interstitial N in a TiN(001)/m-HfO₂(010)/TiN(001) stack with an excess of 7.5 O per nm², in the outermost electrode plane at interface 1, 9.4×10¹³ cm⁻²; r2SCAN meta-GGA (remark: one site in one model; not checked against measurements); formation energy at the metal gate Fermi level, chemical potential from N₂ molecules 0.70 eV